Calculated properties

crystal	system	theory	remark	result
Al5 cluster on Ru(0001)	lowest-energy structure found, unreacted with the surface	r²SCAN+rVV10	this method missed its lab check	energy gain per atom on clustering of isolated adatoms (positive if clustering is favorable) 0.20 eV; energy per atom relative to the bulk metal -0.96 eV; per-atom atomisation energy of the adsorbed cluster into gas-phase atoms, leaving the clean slab 4.70 eV; E_frag (3 + 2 atoms, fragments adsorbed) 0.54 eV
Sn3 cluster on W(110)	lowest-energy structure found, unreacted with the surface	RPBE	the same calculation in r2SCAN+rVV10 missed its lab check	energy gain per atom on clustering of isolated adatoms (positive if clustering is favorable) 0.12 eV; binding energy of one atom to the rest of the adsorbed cluster, relative to an isolated adatom (positive if bound) 0.15 eV; per-atom atomisation energy of the adsorbed cluster into gas-phase atoms, leaving the clean slab 4.00 eV
a 6-atom Co cluster on TiN(111), with a full layer of F in the places of the next N	lowest form found, unreacted with the surface	r²SCAN+rVV10	this method missed its lab check; a larger cell may hold a lower, longer shape; rests on an intact structure that is metastable against reacting with the surface; an idealized termination	energy gain per atom on clustering of isolated adatoms (positive if clustering is favorable) 1.62 eV; binding energy of one atom to the rest of the adsorbed cluster, relative to an isolated adatom (positive if bound) 3.08 eV; per-atom atomisation energy of the adsorbed cluster into gas-phase atoms, leaving the clean slab 2.56 eV; E_frag (4 + 2 atoms, fragments adsorbed) 4.50 eV; E_frag (3 + 3 atoms, fragments adsorbed) 4.96 eV
Pt3 cluster on Co(0001)	lowest-energy structure found, unreacted with the surface	RPBE	the same calculation in r2SCAN+rVV10 missed its lab check	energy gain per atom on clustering of isolated adatoms (positive if clustering is favorable) 0.26 eV; binding energy of one atom to the rest of the adsorbed cluster, relative to an isolated adatom (positive if bound) 0.58 eV; energy per atom relative to the bulk metal 0.17 eV; per-atom atomisation energy of the adsorbed cluster into gas-phase atoms, leaving the clean slab 4.66 eV
a 2-atom W cluster on bare Ge(100), with buckled dimers (p(2×2))	lowest form found, including any reaction with the surface	rev-vdW-DF2	the same calculation in r2SCAN+rVV10 missed its lab check; may include a change of the surface itself; an atom lies within the surface; it reacts with the surface, and a lower structure may well be missing	energy gain per atom on clustering of isolated adatoms (positive if clustering is favorable) 0.32 eV; energy per atom relative to the bulk metal 2.31 eV; per-atom atomisation energy of the adsorbed cluster into gas-phase atoms, leaving the clean slab 6.42 eV
4-atom Ti cluster on bare Ta-terminated θ-TaN(0001)	lowest-energy structure found, unreacted with the surface	RPBE	the same calculation in r2SCAN+rVV10 missed its lab check	energy gain per atom on clustering of isolated adatoms (positive if clustering is favorable) 0.02 eV; binding energy of one atom to the rest of the adsorbed cluster, relative to an isolated adatom (positive if bound) -0.18 eV; energy per atom relative to the bulk metal -0.07 eV; per-atom atomisation energy of the adsorbed cluster into gas-phase atoms, leaving the clean slab 4.88 eV; E_frag (2 + 2 atoms, fragments adsorbed) 0.37 eV
supported In_5 cluster on bare MgO(100)	lowest-energy structure found, unreacted with the surface	DFT (PBEsol)	the same calculation in r2SCAN+rVV10 missed its lab check	energy gain per atom on clustering of isolated adatoms (positive if clustering is favorable) 1.14 eV; binding energy of one atom to the rest of the adsorbed cluster, relative to an isolated adatom (positive if bound) 0.91 eV; per-atom atomisation energy of the adsorbed cluster into gas-phase atoms, leaving the clean slab 1.91 eV; E_frag (3 + 2 atoms, fragments adsorbed) 1.82 eV
Rh_4 on α-Al2O3(0001) with 15.3 μ-OH per nm² (hydroxylated surface)	lowest-energy structure found, unreacted with the surface	rev-vdW-DF2	the same calculation in r2SCAN+rVV10 missed its lab check	energy gain per atom on clustering of isolated adatoms (positive if clustering is favorable) 1.84 eV; binding energy of one atom to the rest of the adsorbed cluster, relative to an isolated adatom (positive if bound) 2.80 eV; energy per atom relative to the bulk metal 2.90 eV; per-atom atomisation energy of the adsorbed cluster into gas-phase atoms, leaving the clean slab 3.21 eV; E_frag (2 + 2 atoms, fragments adsorbed) 3.41 eV
adsorbed Mo2 cluster on the basal plane of monolayer 1T-HfS2	lowest-energy structure found, unreacted with the surface	DFT (PBEsol)	the same calculation in r2SCAN+rVV10 missed its lab check; rests on an intact structure that is metastable against reacting with the surface	energy gain per atom on clustering of isolated adatoms (positive if clustering is favorable) -0.46 eV; binding energy of one atom to the rest of the adsorbed cluster, relative to an isolated adatom (positive if bound) -0.91 eV; energy per atom relative to the bulk metal 2.94 eV; per-atom atomisation energy of the adsorbed cluster into gas-phase atoms, leaving the clean slab 4.18 eV
ZnO(10-10)-supported Au_4 (clean surface, wurtzite phase)	lowest-energy structure found, unreacted with the surface	r²SCAN+rVV10	this method missed its lab check; a larger cell may hold a lower, longer shape	energy gain per atom on clustering of isolated adatoms (positive if clustering is favorable) 1.03 eV; binding energy of one atom to the rest of the adsorbed cluster, relative to an isolated adatom (positive if bound) 1.83 eV; energy per atom relative to the bulk metal 1.02 eV; per-atom atomisation energy of the adsorbed cluster into gas-phase atoms, leaving the clean slab 2.79 eV; E_frag (2 + 2 atoms, fragments adsorbed) 0.58 eV
a 6-atom Al cluster on monolayer h-BN	lowest form found, unreacted with the surface	DFT (PBEsol)	the same calculation in r2SCAN+rVV10 missed its lab check	energy gain per atom on clustering of isolated adatoms (positive if clustering is favorable) 1.89 eV; binding energy of one atom to the rest of the adsorbed cluster, relative to an isolated adatom (positive if bound) 3.06 eV; energy per atom relative to the bulk metal 1.56 eV; per-atom atomisation energy of the adsorbed cluster into gas-phase atoms, leaving the clean slab 2.25 eV; E_frag (4 + 2 atoms, fragments adsorbed) 3.91 eV; E_frag (3 + 3 atoms, fragments adsorbed) 4.08 eV
Ti_2 on α-cristobalite SiO2(101) with 4.9 F/nm²	lowest-energy structure found, unreacted with the surface	rev-vdW-DF2	the same calculation in r2SCAN+rVV10 missed its lab check; rests on an intact structure that is metastable against reacting with the surface; a cluster changed between flat and heaped in this method; the flat form isn't level	energy gain per atom on clustering of isolated adatoms (positive if clustering is favorable) 2.12 eV; binding energy of one atom to the rest of the adsorbed cluster, relative to an isolated adatom (positive if bound) 4.24 eV; energy per atom relative to the bulk metal 2.99 eV; per-atom atomisation energy of the adsorbed cluster into gas-phase atoms, leaving the clean slab 2.39 eV